DFT results

compound; space group; system; method; remark; d(Ba–F) of the most stretched bond at tensile strain ε = 32.5% [Å]
barium fluoride (BaF₂); Fm3̄m; fluorite-type structure, in tension along [110], other stresses relaxed; DFT-r2SCAN; past the first instability in r2SCAN; 3.248